Calculated properties

* Al3AgIn4 (P4/mmm, no. 123): PET-MAD-S 1.6 (machine-learned potential) formation energy 0.14 eV per atom
* AgPt6Sc (P4/mmm, no. 123): PBEsol formation energy -0.52 eV per atom